TM predicts that Y2CN2O2 [P-3m1] has a formation energy per atom of -2.3 eV/atom.
r2SCAN meta-GGA predicts that Sr4Ti3O10 [I4/mmm] (-1% biaxial strain in the (001) plane) has an ε_⊥ (normal to the (001) plane) of 0.672 %.
HSE06 hybrid DFT gives tetragonal Hf₃ZrRh₂ [P4mm] a calculated band-gap energy of 0.0 eV.
DFT (PBEsol) predicts that tetragonal Sc₃PdN [I4/mcm] (remark: without LO-TO splitting) has a highest phonon wavenumber at q = 0 (without LO–TO splitting) of 480 cm⁻¹.